Simulation summary

crystal  system  theory  remark  transition-state energy relative to the adsorbed reactant [eV]
reaction Ru(dmbd)(CO)3* → Ru(dmbd)(CO)2* + CO* on Ru(0001) precovered with 1.3 dmbd per nm²  1.59 nm² cell, dmbd: 2,3-dimethylbutadiene  r²SCAN+rVV10//rev-vdW-DF2  the same calculation in rev-vdW-DF2 missed its lab check on clean surfaces' barriers; a ligand is bound by another atom than usual  0.21
decomposition of surface-bound Al(N(CH<sub>3</sub>)<sub>2</sub>) to an adsorbed aluminum atom and adsorbed N(CH<sub>3</sub>)<sub>2</sub> on the molybdenum (111) surface  -  rev-vdW-DF2  this method missed its lab check  0.41